DFT results

- hydroxylated α-cristobalite SiO2(101) (single silanols, 4.9 OH/nm²), band of the bend of OH bonded to Si (mixed with the Si-O stretch of OH bonded to Si; motion of the slab's own bonds; the higher in wavenumber of 2 such; one mode per cell) at the reacting site after the step O-H* + MoOCl4 → O-MoOCl3* + HCl, supercell cross-section 1.6 nm²: rev-vdW-DF2 (remark: such values missed their lab check in r2SCAN+rVV10; the product may have lower forms) harmonic normal-mode frequency 933 cm^-1